orthorhombic NbSSe3W (Pmn21) by rVV10 → enthalpy of formation -0.73 eV/atom
monoclinic lanthanum aluminum germanide La3Al2Ge4 (C2/m) by PBEsol → enthalpy of formation -0.70 eV/atom
rhombohedral strontium phosphide Sr2P (R-3m) by MS-B86bl (remark: doubtful: it includes the strain energy of another functional's geometry) → enthalpy of formation -0.91 eV/atom
Cu4Pd2AuSn (Amm2) by HSE06 → enthalpy of formation -0.26 eV/atom
monoclinic barium indium selenide Ba2InSe4 (P21/m) by r²SCAN → enthalpy of formation -1.61 eV/atom
rhombohedral intermetallic BaSrCd3Hg (R3m) by PET-OMAD-S (machine-learned potential) → enthalpy of formation -0.35 eV/atom
LaSbO4 (I41/a) by OFR2 (remark: doubtful: it includes the strain energy of another functional's geometry) → enthalpy of formation -2.41 eV/atom
tetragonal intermetallic NbPd2 (I4/mmm) by MACE-MPA-0 (machine-learned potential) → enthalpy of formation -0.40 eV/atom
B5P2AsSb2 (Imm2) by r2SCAN+SOC (remark: doubtful: it includes the strain energy of another functional's geometry) → enthalpy of formation 0.03 eV/atom
monoclinic lead mercury selenide Pb5HgSe6 (C2/m) by vdW-DF-C09 (remark: doubtful: it includes the strain energy of another functional's geometry) → enthalpy of formation -0.54 eV/atom
Magnéli phase Ti6O11 (P-1) by BEEF-vdW (remark: doubtful: it includes the strain energy of another functional's geometry) → enthalpy of formation -3.03 eV/atom; vs expt.: formation enthalpy -5248.1 kJ/mol (298 K)
hexagonal magnesium lutetium scandium boride MgLuScB6 (P-6m2) by r²SCAN → enthalpy of formation -0.62 eV/atom